crystal & case & method & remark & lower bound on the uptake rate ratio of hydrogen-terminated SiGe to SiO2 at 400 °C (in orders of magnitude) & lower bound on the uptake rate ratio of hydrogen-terminated SiGe to SiO2 at 500 °C (in orders of magnitude) & lower bound on the uptake rate ratio of hydrogen-terminated SiGe to SiO2 at 600 °C (in orders of magnitude) & upper bound on the base-10 logarithm of the ratio of the uptake rate on hydrogen-passivated SiGe to that on SiO2 at 400 °C & upper bound on the base-10 logarithm of the ratio of the uptake rate on hydrogen-passivated SiGe to that on SiO2 at 500 °C & upper bound on the base-10 logarithm of the ratio of the uptake rate on hydrogen-passivated SiGe to that on SiO2 at 600 °C \\
\hline
H-terminated Si0.5Ge0.5(100)-(2×1) with each dimer atom singly H-capped vs. non-crystalline SiO2 with 4.1 OH per nm² & initial uptake of SiCl4 with no inhibitor, precursor at 10 Pa & transition-state theory on optB88-vdW//r²SCAN+rVV10 (no better than guessing on published processes) & r2SCAN+rVV10 missed its lab check on sticking probabilities; first steps on ideal surfaces, not a film's selectivity; one patch of a glass that a learned potential made; the limits are for a further step that takes 1 s or no time; the reference surface relaxed to a lower form; the slab has a lower form; this approach missed its lab check on selectivity & -4.7 & -4.0 & -3.4 & -2.7 & -2.2 & -1.9 \\